formula & symmetry & case & method & closest bismuth–indium distance, charge state 0 [angstrom] & distance of the Bi atom from the lattice site, charge 0 [angstrom] \\
\hline
zinc-blende InP & F-43m & Bi atom occupying a P lattice site & r2SCAN+rVV10 & 2.78 & 0.01 \\